DFT results

hexagonal InGaO3 (space group P6_3/mmc, no. 194), gap: HSE06, wavelength: 1550, height: 310
functional: an index that was given by hand
remark: with an index that was given by hand
minimum pitch between two waveguides at 1550 nm: 2864 nm
largest principal refractive index at 1550 nm: 1.90

LiGeSbSe3 (space group P3m1)
functional: MPB, on r2SCAN+rVV10 with the gap of HSE06
minimum pitch between two waveguides at 1550 nm: 696 nm